crystal, space group, system, method, remark, result
RuCuO4, Pnc2, "Fe substituting for Ru, 1 in 4", r2SCAN+rVV10, doubtful: it includes the strain energy of another functional's geometry, substitution energy E_sub -0.5 eV
cubic nickel digermanide (311) surface, Fm-3m, 8.5 Å thick film, GGA-PBEsol, -, DOS near EF (about ±0.2 eV) 0.398 states/eV per atom
L12 Rh3V, -, "Sb replacing vanadium (Sb_V), 1 of 8 replaced", GGA-PBEsol, -, DOS near EF (about ±0.4 eV) 0.738 states/eV per atom
cubic Al16Ru7Ti6, Fm-3m, "neutral Al antisite on the Ti site (Al_Ti), supercell size: 29 atoms", PBEsol+DMFT, -, maximum dynamically screened moment of a d shell in the paramagnetic state 0.167 μB; largest instantaneous d-shell magnetic moment 1.629 μB
monoclinic Al2GaCa2, C2/m, -, LDA, -, DOS near EF (about ±0.2 eV) 0.476 states/eV per atom
InGaAl2Sb4, Amm2, "Zn substituting for Ga (site 2 of 2), 1 in 4", r²SCAN, -, substitution energy E_sub 0.5 eV
tetragonal Fe2NpSi2, I4/mmm, -, GGA-PBEsol, -, calculated energy gap 0.0 eV
HfSnS3Te, P3m1, "Sb substituting for S (site 2 of 3), 1 in 12", rev-vdW-DF2, doubtful, DOS near EF (about ±0.4 eV) 0.300 states/eV per atom
CaP4, P21/c, "(010) surface, 12.9 Å film", GGA-PBEsol, -, ionisation energy 4.4 eV
trigonal Cd4Mg2Se5Te, P3m1, "Zn replacing Mg (Zn_Mg) (next to 3 Se and 1 Te), 1 of 8 replaced", HSE, doubtful: it includes the strain energy of another functional's geometry, substitution energy E_sub 1.2 eV
Po, Pm-3m, "(001) surface, 9.9 Å film", r²SCAN, -, DOS near EF (about ±0.2 eV) 0.613 states/eV per atom
tetragonal In6Ir4Ba (001) surface, I-42m, 9.9 Å thick film, r²SCAN, -, DOS near EF (about ±0.2 eV) 0.644 states/eV per atom
FrTl2Cl3, I4/mmm, "(100) surface, 7.0 Å film", r²SCAN, -, ionisation energy 5.5 eV
trigonal Al3Pt2 (11-20) surface, P-3m1, 8.4 Å thick film, HSE, -, calculated energy gap 0.0 eV
alpha-cristobalite GeO2, P41212, "(001) surface, 5.4 Å film", r²SCAN, -, ionisation energy 8.4 eV
tetragonal SnNi2Pu2, P4/mbm, -, LDA, not the ground state, DOS near EF (about ±0.2 eV) 3.186 states/eV per atom; near-EF spin polarization 83.33 %; maximum site-projected spin moment 4.561 μB
clinopyroxene cobalt metagermanate (001) surface, -, 7.4 Å thick film, HSE, -, ionisation energy 7.4 eV
double perovskite WMnCa2O6, -, "Mo replacing W (Mo_W), 1 of 4 replaced", GGA-PBEsol, "not the ground state; doubtful: the moment doesn't fit the electron count, so bands are partly filled on this k-mesh", calculated largest spacing between adjacent energy levels near the Fermi level 0.490 eV; calculated energy separation between the highest filled and lowest empty states 0.000 eV
Ti3Co5Al2, P4/mmm, "(110) surface, 8.2 Å film", GGA-PBEsol, -, surface energy σ 2.0 J/m²
trigonal Si3GeSn2, P3m1, "Pb replacing Si (Pb_Si) (site 5 of 6), 1 of 18 replaced", LDA, doubtful: it includes the strain energy of another functional's geometry, substitution energy E_sub 0.7 eV
Zr3Nb2CN4, Cm, "Ti substituting for Nb (next to 3 C and 3 N), 1 in 6", r²SCAN, -, substitution energy E_sub -1.0 eV
cubic BiNa2Rb, Fm-3m, -, r²SCAN, -, average volume per atom 32 Å^3/atom
MgGa2S2Se2, P1, -, mBJ, -, hole effective mass mh* harmonically averaged over directions 1.241 m0
rhombohedral Bi4Rh2Mg (10-11) surface, R-3m, 3.9 Å thick film, HISS, -, vacuum work function 4.5 eV